crystal	space group	case	theory	remark	result	measured
Ta4WN5	P-6m2, No. 187	-	GGA-PBEsol	-	volume 11 Å³ per atom	-
ordered Sn0.5Si0.5O2	C2, No. 5	+0.8% [010] uniaxial strain	LDA	doubtful	orientationally averaged effective hole mass (harmonic average) 4.687 mₑ	-
AlCu	P4/nmm	-	PET-OMat-S (machine-learned potential)	-	ΔEf -0.2 eV atom⁻¹	AlCu (η2, C2/m): formation enthalpy = -39.9 kJ/mol
NaCl-type hafnium carbide	-	(001) plane strained biaxially by +1%	PET-OMAD-S (machine-learned potential)	-	softest optical mode frequency at q = 0 (negative if unstable) 364.6 cm^-1	-
sillimanite (Al2SiO5)	Pnma	-	SevenNet-l3i5 (machine-learned potential)	-	ΔEf -2.9 eV atom⁻¹	formation enthalpy = -618.4 kcal/mol (sillimanite, 298 K)
La2HfN2O2	P-6m2	-	MACE-MPA-0 (machine-learned potential)	-	volume 16 Å³ per atom	-
ordered TiS0.5Se1.5	-	free-standing 2D crystal, uniaxial ΔL/L0 = -1.5% along the in-plane direction orthogonal to a shortest lattice vector	GFN1-xTB (tight binding)	-	theoretical energy band gap 0.0 eV	-
ordered W0.75Mo0.25S2	P-6m2, No. 187	(0001) plane strained biaxially by +1.5%	GFN1-xTB (tight binding)	-	ΔE vs. the undeformed cell 5.259 meV/atom; average in-plane normal stress (+ tensile, − compressive) 3.203 GPa	-
Ta3WS8	Imm2	-	LDA	-	volume 17 Å³ per atom	-
hcp aluminum	-	-	PBEsol+SOC	-	near-Fermi-level density of states (DOS, window half-width ≈ 0.2 eV) 0.426 states/eV per atom; avg. Fermi velocity vF 14.67 10⁵ m/s	-
Ruddlesden-Popper barium orthostannate	I4/mmm, No. 139	(001) plane strained biaxially by +3%	GGA-PBEsol	-	softest optical mode frequency at q = 0 (negative if unstable) 78.80 cm^-1	-
PdNiGe	P4/nmm, No. 129	(001) plane strained biaxially by +3%	GGA-PBE	-	near-Fermi-level density of states (DOS, window half-width ≈ 0.2 eV) 0.204 states/eV per atom; ΔE vs. the undeformed cell 16.80 meV/atom; average in-plane normal stress (+ tensile, − compressive) 6.104 GPa	-